Simulation summary

DFT-PBEsol run on CoNiSn (P3m1) finished: net spin moment = 0.18 Bohr magnetons per atom
DFT-PBE run on Sr2TiMnO6 (P4/mmm), +0.8% biaxial strain in the (001) plane (remark: not the ground state) finished: net spin moment = 0.30 Bohr magnetons per atom
DFT-PBEsol run on RuSn₂Ba₃O₉ (P3̄m1, #164) finished: net spin moment = 0.13 Bohr magnetons per atom
DFT-PBEsol run on CoPtFe₆ (P4/mmm, #123), +1.5% biaxial strain in the (110) plane finished: net spin moment = 2.26 Bohr magnetons per atom
PBE+D3(BJ) run on W2TiReS8 (P3m1), -2% uniaxial strain along [11-20] finished: net spin moment = 0.03 Bohr magnetons per atom
DFT-PBEsol run on P2MnFeO6 (R3m) finished: net spin moment = 0.10 Bohr magnetons per atom
DFT-r2SCAN run on FeSe (iron monoselenide) (Cmme, #67), at 2 GPa finished: net spin moment = 0.00 Bohr magnetons per atom
DFT-HSE06 run on PdNd₂O₄ (I4/mmm, #139) finished: net spin moment = 0.86 Bohr magnetons per atom
DFT-PBE run on PbNi₆La₁₂ (Im3̄, #204) finished: net spin moment = 0.00 Bohr magnetons per atom
DFT-PBE run on SnMnLi₂S₄ (I4̄2m, #121) finished: net spin moment = 0.62 Bohr magnetons per atom
revTPSS run on Co₃Ir (P6̄m2, #187), +2% biaxial strain in the (0001) plane, other dimensions held finished: net spin moment = 1.39 Bohr magnetons per atom
DFT (LDA) run on mawbyite (H₂PbFe₂As₂O₁₀), spins ferromagnetic finished: net spin moment = 0.59 Bohr magnetons per atom
DFT-r2SCAN run on SrNiO2 (Cmcm), spins ferromagnetic finished: net spin moment = 0.00 Bohr magnetons per atom
DFT-PBE run on Fe (I4/mmm), -2.4% biaxial strain in the (110) plane finished: net spin moment = 0.00 Bohr magnetons per atom [experimental value: Fe (bct, I4/mmm): saturation moment per atom 2.2 μB (40 K, 0.8 nm film on MgO(001), Au capped, polarised neutron reflection)]
DFT (LDA) run on ZrTi2TaVN5 (Imm2), -3% uniaxial strain along [001] finished: net spin moment = 0.00 Bohr magnetons per atom
DFT-PBE run on AuCuO₂ (R3̄m, #166), at 8 GPa (remark: doubtful) finished: net spin moment = 0.28 Bohr magnetons per atom
WC run on RuWNiAl (F-43m), on the lattice of RuCoNiAl finished: net spin moment = 0.00 Bohr magnetons per atom
DFT-PBEsol run on Al₄Ni₃Co (Im3̄m, #229) finished: net spin moment = 0.10 Bohr magnetons per atom
LAK run on Pt₃Fe (P4/mmm, #123), +0.75% biaxial strain in the (001) plane finished: net spin moment = 0.00 Bohr magnetons per atom [experimental value: unstrained Pt3Fe (disordered, Fm-3m): saturation moment per atom 1 μB (disordered by plastic deformation, 24.9 at.% Fe)]
DFT-PBE run on La2CoAlO6 (P4/mmm), at 4 GPa finished: net spin moment = 0.00 Bohr magnetons per atom
DFT-r2SCAN run on L12 Pt₃Mn (Pm3̄m, #221) finished: net spin moment = 1.16 Bohr magnetons per atom [experimental value: saturation moment per atom 1.01 μB (Cu3Au type, 0 K, ordered state)]
DFT-PBEsol run on ordered VSe₁.₅Te₀.₅, two-dimensional structure, on the lattice of Mo2Se3Te finished: net spin moment = 0.33 Bohr magnetons per atom
DFT (LDA) run on MnS₂ (manganese disulphide) (Pnnm, #58) (remark: not the ground state) finished: net spin moment = 0.29 Bohr magnetons per atom
DFT-PBEsol run on Fe3Co2 (I4/mmm), +2.25% biaxial strain in the (001) plane, other dimensions held (remark: doubtful) finished: net spin moment = 2.30 Bohr magnetons per atom